DFT results

At the LAK on r2SCAN geometries level, a Ga atom (bonded to 5 O; 3.45 Å from the defect) at interstitial H (charge +1; as a hydroxyl; nearest metals Zn at 2.5 Å, Zn at 2.5 Å, Ga at 2.5 Å, In at 2.7 Å and In at 3.2 Å) in In-Ga-Zn oxide (amorphous, 2:1:2 metal atomic ratio) (remark: such values missed their lab check; a learned potential made the glass; the sign means little, as η is near 1) shows a ⁷¹Ga quadrupolar coupling constant C_Q of -8.8 MHz.